DFT results

compound	symmetry	case	theory	result
HfRuCo<sub>4</sub>	F-43m	-	DFT-PBEsol	density of states within about 0.4 eV of the Fermi level 1.287 states/eV per atom; spin polarisation near the Fermi level -46.14 %; largest spin moment on one atom 1.428 μB
V<sub>3</sub>W<sub>3</sub>N<sub>4</sub>	P4mm	neutral Vac<sub>N</sub> (site 1 of 4), 40-atom supercell	r2SCAN+SOC	density of states within about 0.4 eV of the Fermi level 0.495 states/eV per atom
TiNb<sub>2</sub>Ge<sub>6</sub>	C222	-	DFT-r2SCAN	density of states within about 0.4 eV of the Fermi level 0.311 states/eV per atom
Ba<sub>2</sub>SrTaO<sub>6</sub>	P2<sub>1</sub>/c	F<sub>O</sub> (site 2 of 3), 1 out of 24	DFT-HSE06	density of states within about 0.4 eV of the Fermi level 0.530 states/eV per atom